Computed values

We ran r²SCAN+rVV10 on CsPb2I4Cl (space group I4/mcm) and found that its mass per unit volume is 5.95 g/cm3, its energy above the lowest-energy combination of other phases is 17 meV per atom and its cohesive energy is 2.91 eV atom⁻¹.
When K2B2S3O13 (space group C2) is calculated with DFT-r2SCAN, the mass per unit volume is 2.48 g/cm3, the energy above the lowest-energy combination of other phases is 33 meV per atom and the cohesive energy is 4.86 eV atom⁻¹.
We ran DFT-r2SCAN on aluminum selenide (space group Cc) and found that its mass per unit volume is 3.81 g/cm3, its energy above the lowest-energy combination of other phases is -44 meV per atom and its cohesive energy is 3.96 eV atom⁻¹. Measurements on it find a density of 3.91 g/cm³ (monoclinic). Measurements on Al2Se3 (phase not stated) find a cohesive energy of 3.93 eV per atom (heats of formation).
When bismuth oxyfluoride (space group P4mm) is calculated with DFT-PBE, the mass per unit volume is 8.32 g/cm3, the energy above the lowest-energy combination of other phases is 41 meV per atom and the cohesive energy is 4.03 eV atom⁻¹. Experimentally, BiOF (zavaritskite, P4/nmm) has a density of 9 g/cm³ (measured specific gravity).
When sodium triniobate (space group Ibam) is calculated with DFT-r2SCAN, the mass per unit volume is 5.33 g/cm3, the energy above the lowest-energy combination of other phases is 13 meV per atom and the cohesive energy is 6.43 eV atom⁻¹.
When KSrTiOsO6 (space group F-43m) is calculated with r²SCAN+rVV10, the mass per unit volume is 6.46 g/cm3, the energy above the lowest-energy combination of other phases is -2 meV per atom, the cohesive energy is 5.87 eV atom⁻¹ and the D(E_F) is 0.09 per eV per atom.
We ran DFT-r2SCAN on intermetallic Fe2VAl (space group I4/mmm) (no spin) and found that its mass per unit volume is 6.95 g/cm3 and its cohesive energy is 4.61 eV atom⁻¹.
We ran DFT-PBE on LuMoCS (space group P63mc) and found that its mass per unit volume is 9.00 g/cm3, its cohesive energy is 6.06 eV atom⁻¹ and its D(E_F) is 0.53 per eV per atom.
When ordered In0.75Ga0.25S (space group P1) is calculated with DFT-PBE, the mass per unit volume is 4.21 g/cm3, the energy above the lowest-energy combination of other phases is 24 meV per atom and the cohesive energy is 3.27 eV atom⁻¹.
When nickel silicide (Ni12Si5) (space group I4/m) is calculated with DFT-r2SCAN, the mass per unit volume is 7.51 g/cm3, the energy above the lowest-energy combination of other phases is 3 meV per atom, the cohesive energy is 5.14 eV atom⁻¹ and the D(E_F) is 0.41 per eV per atom.
We ran DFT-r2SCAN on intermetallic TaCoIr (space group P6_3/mmc) and found that its mass per unit volume is 17.21 g/cm3, its cohesive energy is 7.04 eV atom⁻¹ and its D(E_F) is 0.582 per eV per atom.
We ran r²SCAN+rVV10 on CsIO2 (space group Amm2) and found that its mass per unit volume is 5.15 g/cm3 and its cohesive energy is 2.93 eV atom⁻¹.
We ran DFT-PBEsol on Ba4SrTl2Bi (space group I4/mcm) and found that its mass per unit volume is 6.53 g/cm3 and its D(E_F) is 1.01 per eV per atom.
We ran DFT-r2SCAN on Ta3Fe3BP2 (space group P-62m) and found that its mass per unit volume is 11.63 g/cm3, its energy above the lowest-energy combination of other phases is 98 meV per atom, its cohesive energy is 6.24 eV atom⁻¹ and its D(E_F) is 0.47 per eV per atom.
We ran DFT-PBE on lanthanum boride (LaB8) (space group R-3m) and found that its mass per unit volume is 4.90 g/cm3, its energy above the lowest-energy combination of other phases is 355 meV per atom, its cohesive energy is 6.11 eV atom⁻¹ and its D(E_F) is 0.17 per eV per atom.
When GdWO4Cl (space group C2/m) is calculated with r²SCAN+rVV10, the mass per unit volume is 5.91 g/cm3, the energy above the lowest-energy combination of other phases is 0 meV per atom and the cohesive energy is 6.46 eV atom⁻¹.